- L12 Co3Ti in Pm-3m, no. 221: r2SCAN (remark: doubtful) net magnetization 0.70 μ_B/atom
- Rh2YB2C in I4/mmm, no. 139, (100) slab, film thickness 3.7 Å: PBEsol electronic density of states near the Fermi level (within about 0.2 eV) 0.401 states/eV per atom